Calculations on Bi2PbS4 (No. 62) (temperature: 300) with Boltzmann equation in PET-OMAD, on a structure that the potential relaxed and DFT didn't yield a wave-like tunneling fraction of κL at 300 K from the Boltzmann transport equation with a machine learning potential of 41 %, a MLIP-BTE ratio of four-phonon to total scattering for heat-conducting modes at T = 300 K of 14 % and a mean free path above which phonons carry half of the heat at 300 K (Boltzmann transport, machine-learned potential) of 5.9 nm. Calculations on LaN3 (No. 12) with GGA-PBE yield a ΔHf of -0.52 eV per atom.